Computed values

When the (100) facet of In₅As₂Sb₃ (Imm2) (film 9.0 angstroms in thickness) is calculated with MACE-MPA-0 (machine-learned potential), the surface formation energy is 0.40 J/m^2. When the (010) facet of Sc₃P (Pnma) (film 8.3 angstroms in thickness) is calculated with GGA-PBEsol, the surface formation energy is 1.58 J/m^2. We ran HSEsol on the (110) facet of Ti₂Al₃ (P4/m) (film 4.4 angstroms in thickness) (remark: doubtful: it includes the strain energy of another functional's geometry) and found that its surface formation energy is 2.47 J/m^2. We ran r²SCAN on the (001) surface of Fe5C2 (C2/c) (4.9 Å film) (remark: doubtful) and found that its surface formation energy is 2.35 J/m^2. We ran r2SCAN+D3(BJ)+SOC on the (10-10) facet of HgBi₂ (P-3m1) (film 3.9 angstroms in thickness) and found that its surface formation energy is 0.36 J/m^2. We ran r2SCAN+D3(BJ)-ATM+SOC on the (11-20) facet of ZrNb₃N₄ (P-6m2) (film 4.5 angstroms in thickness) (remark: doubtful: it includes the strain energy of another functional's geometry) and found that its surface formation energy is 2.87 J/m^2. When the (10-10) facet of tin arsenide (P6₃/mmc) (film 10.3 angstroms in thickness) is calculated with PET-OMAD-S (machine-learned potential), the surface formation energy is 0.49 J/m^2. When the (110) facet of FeCo₂Al₃ (P4/mmm) (film 8.0 angstroms in thickness) is calculated with r²SCAN (remark: doubtful), the surface formation energy is 2.07 J/m^2. When the (010) facet of CuCd₂InSe₄ (Cm) (film 4.2 angstroms in thickness) is calculated with PET-OMAD-S (machine-learned potential), the surface formation energy is 0.29 J/m^2. When the (110) facet of Hf₄PdCu (P4/mmm) (film 11.2 angstroms in thickness) is calculated with rev-vdW-DF2 (remark: doubtful: it includes the strain energy of another functional's geometry), the surface formation energy is 2.08 J/m^2. We ran GGA-PBEsol on the (10-10) surface of YZrP2 (R-3m) (6.6 Å film) and found that its surface formation energy is 2.08 J/m^2. We ran OFR2 on the (110) facet of LaZnSi (I4₁md) (film 7.5 angstroms in thickness) (remark: doubtful: it includes the strain energy of another functional's geometry) and found that its surface formation energy is 1.20 J/m^2. We ran GGA-PBEsol on the (010) facet of Cu₂AsSe₂S (Cmc2₁) (film 3.7 angstroms in thickness) and found that its surface formation energy is 0.18 J/m^2. We ran SOGGA on the (10-10) facet of ZrNiAuAl (P-3m1) (film 14.7 angstroms in thickness) (remark: doubtful: it includes the strain energy of another functional's geometry) and found that its surface formation energy is 2.35 J/m^2. We ran r²SCAN on the (110) surface of CdZnTe2 (Pmc21) (7.7 Å film) and found that its surface formation energy is 0.24 J/m^2. When the (100) facet of Hf₂CuGa₂ (P4/mbm) (film 12.7 angstroms in thickness) is calculated with PET-OMAD-S (machine-learned potential), the surface formation energy is 2.05 J/m^2. We ran LDA on the (11-20) facet of CoAuAgSn₂ (P3m1) (film 8.7 angstroms in thickness) (remark: doubtful: it includes the strain energy of another functional's geometry) and found that its surface formation energy is 1.12 J/m^2. We ran mBEEF on the (001) facet of HfCoAl₂ (Cmcm) (film 13.2 angstroms in thickness) (remark: doubtful: it includes the strain energy of another functional's geometry) and found that its surface formation energy is 2.19 J/m^2. When the (110) surface of Y2RuNi (Fm-3m) (7.1 Å film) is calculated with HSEsol (remark: doubtful: it includes the strain energy of another functional's geometry), the surface formation energy is 1.58 J/m^2. When the (11-20) surface of LaPdAuIn (R3m) (9.4 Å film) is calculated with MS1 (remark: doubtful: it includes the strain energy of another functional's geometry), the surface formation energy is 0.98 J/m^2. When the (100) surface of Mg2CdSe2Te (Cmc21) (6.5 Å film) is calculated with PET-OMAD-S (machine-learned potential), the surface formation energy is 0.43 J/m^2. When the (100) facet of Zr₄IrGa (I422) (film 16.5 angstroms in thickness) is calculated with r2SCAN-L (remark: doubtful: it includes the strain energy of another functional's geometry), the surface formation energy is 1.92 J/m^2. When the (110) facet of lanthanum niobate (Cmc2₁) (film 7.6 angstroms in thickness) is calculated with HSEsol (remark: doubtful: it includes the strain energy of another functional's geometry), the surface formation energy is 0.95 J/m^2. When the (100) facet of BaSrZr₂O₆ (I-42m) (film 11.6 angstroms in thickness) is calculated with GGA-PBEsol, the surface formation energy is 1.17 J/m^2. We ran MACE-MPA-0 (machine-learned potential) on the (110) facet of TiPd₂Zn₃ (P4mm) (film 4.5 angstroms in thickness) and found that its surface formation energy is 1.04 J/m^2. When the (001) surface of V10Mo (C2/m) (16.8 Å film) is calculated with HSE06 (remark: doubtful: it includes the strain energy of another functional's geometry), the surface formation energy is 3.07 J/m^2. When the (100) facet of SrMg₂Sn₂ (P4/nmm) (film 9.5 angstroms in thickness) is calculated with HSE06 (remark: doubtful: it includes the strain energy of another functional's geometry), the surface formation energy is 0.60 J/m^2. When the (100) facet of RuAl₈ (I4/mmm) (film 12.6 angstroms in thickness) is calculated with GGA-PBEsol, the surface formation energy is 1.16 J/m^2. When the (001) surface of ScPdAg (Cmcm) (10.7 Å film) is calculated with MS-B86bl (remark: doubtful: it includes the strain energy of another functional's geometry), the surface formation energy is 1.35 J/m^2. When the (101) facet of Ba₂CaCu₂ZnO₆ (P4/mmm) (film 11.0 angstroms in thickness) is calculated with WC, the surface formation energy is 0.85 J/m^2. When the (100) facet of YIrSi₃ (I4mm) (film 6.2 angstroms in thickness) is calculated with HSE12s (remark: doubtful: it includes the strain energy of another functional's geometry), the surface formation energy is 1.42 J/m^2. When the (11-20) facet of Zr₄C₂TeSe (P-6m2) (film 3.5 angstroms in thickness) is calculated with r²SCAN, the surface formation energy is 1.38 J/m^2.